Computed values

Ir2FeB [P63/mmc] by r²SCAN => ΔHf -0.2 eV/atom
CuYBaO3 [Pnma] by r²SCAN => ΔHf -2.6 eV/atom
Ca6Si2N [Fm-3m] by r²SCAN+rVV10 => ΔHf -0.7 eV/atom
PAt3O4 [Pbcn] by r²SCAN+rVV10 => ΔHf -1.1 eV/atom
Ga3MoZr [Cm] by r²SCAN => ΔHf -0.4 eV/atom
ScAg3GeO5 [Cm] by r²SCAN => ΔHf -1.6 eV/atom
ZrIn2SrN4 [P3121] by r²SCAN => ΔHf -0.7 eV/atom
Mn2Zn4Ba2As2Te5 [I-4m2] by HSE => ΔHf -0.9 eV/atom
SnInSiN3 [Pnma] by r²SCAN+rVV10 => ΔHf -0.5 eV/atom
Fe2SeS2 [Pmmn] by r²SCAN+rVV10 => ΔHf -0.4 eV/atom
Al3MnTi4 [P4/mmm] by GGA-PBEsol => ΔHf -0.3 eV/atom
HfOs2Si [Fm-3m] by r²SCAN => ΔHf -0.5 eV/atom
TiSn2As4 [C2/m] by r²SCAN+rVV10 => ΔHf -0.3 eV/atom
LiFeGe [P21/m] by r²SCAN => ΔHf -0.2 eV/atom
NiB8 [C2/m] by r²SCAN => ΔHf 0.0 eV/atom
SrMg5In [P4/nmm], no spin by r²SCAN => ΔHf -0.2 eV/atom
ZrAg2S3 [Cmc21], spin-unpolarized by r²SCAN+rVV10 => ΔHf -0.9 eV/atom
Ru2CrMg3 [I-4m2] by r²SCAN => ΔHf 0.0 eV/atom
FePd5As [P4/mmm] by r²SCAN => ΔHf -0.3 eV/atom
Rb2CsI2 [P4/nmm] by rev-vdW-DF2 => ΔHf -1.2 eV/atom
CaCdVO3Te [P1] by r²SCAN => ΔHf -2.3 eV/atom
Sc2SiTe5 [P2/m] by r²SCAN+rVV10 => ΔHf -0.9 eV/atom
FeCoSr4N4 [C2/m] by r²SCAN => ΔHf -0.7 eV/atom